Task: estimate the r2SCAN ΔSCF result for the (Cl_C + P_Si) complex in 4H-SiC (#186) (4H polytype, charge 0, on the C site with 4 Si at 1.88 to 1.90 Å and the Si site with 4 C at 1.89 to 1.90 Å, atom: Cl with 3 Si at 2.18 to 2.61 Å and 1 P at 2.74 Å, part of the defect) (remark: such values missed their lab check, which had only other elements).
Answer: Cl 2p core-level shift with respect to Cl_C in the +3 charge state -2.19 eV, initial-state term of ΔEB(Cl 2p) (reference: Cl on the C site, defect charge +3) -2.34 eV and final-state contribution to the Cl 2p core-level shift relative to Cl on the C site in charge state +3 0.15 eV

Task: estimate the HSE06 ΔSCF on r2SCAN geometries result for the (Cl_O + Ge_Al) complex in α-Al₂O₃ (charge -2, atom: Cl with 3 Al at 2.11 to 2.22 Å, 1 Ge at 2.65 Å and 3 O at 2.71 to 2.73 Å, part of the defect) (remark: such values missed their lab check, which had only other elements).
Answer: Cl 2p core-level shift with respect to Cl_O in the +1 charge state -2.18 eV